r2SCAN gives the a-ZrO2–largely disordered Ca3Cr interface, with 7 O/nm² at the interface (remark: a learned potential made the glass; this method failed its lab check) a gate electrode EWF of 3.326 eV.